Calculated properties

Task: estimate the DFT-HSE06 result for PbTi₂O₅ in Pmmn.
Answer: computed electronic band gap 3.76 eV

Task: estimate the r²SCAN+rVV10 result for MoFeCoSi in F-43m.
Answer: ΔHf -0.12 eV/atom

Q: What does DFT-r2SCAN give for Cs₃WO₃F₃ in R3?
A: The volume per atom is 21.6 A^3/atom.

Q: What does r²SCAN+D3(BJ) give for layered hexagonal MgMoN₂ (sheared by +6.75% between the [0001] and [11-20] axes)?
A: The ΔE vs. the undeformed cell is 25.84 meV atom⁻¹ and the shear stress is 12.78 GPa.

Q: What does MACE-MPA-0 (machine-learned potential) give for La₆Pb₃O₂ in I4/mmm?
A: The lowest Γ-point phonon frequency excluding acoustic modes (imaginary reported as negative) is 30.43 cm-1.

Q: What does HISS give for Rb2Zn2OSeS in Cm?
A: The electron effective mass m* is 0.27 mₑ.

Q: What does PET-OMat-S (machine-learned potential) give for Cd2HgS2Te in Imm2 (+3% biaxial strain in the (010) plane) (remark: without LO-TO splitting)?
A: The highest phonon wavenumber at q = 0 (without LO–TO splitting) is 240 cm-1.

Q: What does DFT-PBEsol give for HfV₂Al₄ in I4/mmm?
A: The volume per atom is 15.4 A^3/atom.